DFT results

r2SCAN-D4/SMD//B3LYP-D4 run on Si-Si bond-cleavage reaction of SiF3-SiH2BH3⁻ with OH⁻ in aqueous medium (B-doped Si cluster model), 3 further explicit waters, etchant at 1 mol/L, associative path (remark: this method missed its lab check; continuum solvation is poor at so high a charge) finished: Gibbs free energy barrier at 25 °C (largest rise from the reactants or any preceding minimum) = 115.3 kJ/mol, base-10 logarithm of the per-bond Eyring rate in s⁻¹ at 25 °C and an etchant concentration of 1 mol L⁻¹ = -7.4
HSE06 on r2SCAN+rVV10 geometries run on perovskite BaZrO3 supercell of 8 formula units with 1 Zr replaced by W and 1 Ba removed, lowest arrangement found, stress-free, space group R3m (remark: not checked against measurements) finished: theoretical E_g = 3.8 eV
LAK on r2SCAN geometries run on amorphous In-Ga-Zn oxide (In:Ga:Zn = 2:1:3), In atom (bonded to 6 O; 3.15 Å from the defect) at interstitial H (charge +1; as a hydroxyl; nearest metals In at 2.6 Å, Ga at 2.6 Å, In at 2.7 Å, In at 3.1 Å and In at 3.2 Å) (remark: such values missed their lab check, which had only other elements; a learned potential made the glass; includes a lasting rearrangement of the glass) finished: C_Q(¹¹⁵In) = 262 MHz
RPBE//r2SCAN+rVV10 run on fluorinated monoclinic ZrO2(-111) surface at a F coverage of 18.0 nm⁻², reaction Zr(CH3)* + 3 F* → Zr vacancy + ZrF3(CH3)(g) at a top Zr atom (originally bonded to 6 F; already out on the surface, 6.4 Å from its lattice site), in a rebuilt form of the surface, 1.33 nm² cell (remark: not checked against measurements; includes a rearrangement of the surface; the surface has many rebuilt forms, and lower ones may exist; the surface is metastable, as it has a lower form) finished: energy change on desorption of the etch product = -1.16 eV
PBEsol on r2SCAN+rVV10 geometries run on shorted metal-ferroelectric-metal structure of Pca2_1 Hf0.5Zr0.5O2(001) with O-terminated IrO2(100) as top and bottom electrodes, 8 cation planes thick, ordered alloy, rutile IrO2 strained to fit the film, abrupt single-domain model, polarization counted from cubic fluorite, with 1/2 O removed and 1/2 F added for each outermost cation at its top interface, polarized away from the top interface (remark: not checked against measurements) finished: out-of-plane electric field E_z inside the film (negative if antiparallel to P) = -6.3 MV/cm
transition-state theory on r2SCAN+rVV10 run on monoclinic HfO2(-111) ALD starting surface with 2.3 terminal hydroxyls and 2.3 bridging hydroxyls (OH) per nm², reaction O-H* + HfCl4 → O-HfCl3* + HCl (first ligand exchange), 1.31 nm² cell (remark: this method missed its lab check on barriers; other bonds change too) finished: log10 k_ads→TS (k in s⁻¹) at 100 °C = -0.8, log10 k_ads→TS (k in s⁻¹) at 200 °C = 2.1, log10 k_ads→TS (k in s⁻¹) at 300 °C = 3.9, log10 k_ads→TS (k in s⁻¹) at 400 °C = 5.3
DFT-HSE06 run on A-lanthanum sesquioxide, lanthanum-site nickel (Ni_La), charge 0, spin 3/2, about C3v symmetry, nucleus: O with 1 Ni at 1.94 Å and 3 La at 2.35 Å, 1.94 Å from the atom with the most spin finished: isotropic ¹⁷O hyperfine constant A_iso = -17.4 MHz, anisotropic ¹⁷O hyperfine coupling constant b (A∥ = a + 2b) = -8.30 MHz, e²qQ/h for ¹⁷O = -4.12 MHz, asymmetry of the EFG tensor = 0.00, integrated spin magnetization in the atom's Voronoi volume = 0.162 electrons, local s-channel spin population (PAW-sphere projection) = 0.007 electrons
HSE06 on r2SCAN geometries run on a-Ga-Zn-O (cation ratio Ga:Zn = 1:1), O atom (bonded to 2 Ga and 1 Zn at 1.83 to 2.01 Å), defect-free, quenched sample 4 (remark: such values missed their lab check; a learned potential made the glass) finished: nuclear quadrupole coupling constant C_Q of ¹⁷O = 4.09 MHz